crystal  space group  system  functional  remark  ΔE_f [eV]
triclinic Ag-In compound Ag₇In₃  P1̄  neutral Ag monovacancy (site 1 of 4), 30-atom cell, In-rich  HSE06  doubtful: it includes the strain energy of another functional's geometry  0.41
cubic Ru-Co-Al compound RuCoAl  F4̄3m  neutral Co monovacancy, 24-atom cell, from the pure elements  r²SCAN+rVV10  doubtful: it includes the strain energy of another functional's geometry  1.74
trigonal Al₆As₃P₂Sb  P3m1  neutral Al monovacancy (site 5 of 6), 48-atom cell, from the pure elements  MACE-MPA-0 (machine-learned potential)  -  3.49
rhombohedral Zr-Ir-Co compound Zr₂IrCo  R3̄m  neutral Co on the Zr site, 32-atom cell, from the pure elements  r²SCAN  -  1.76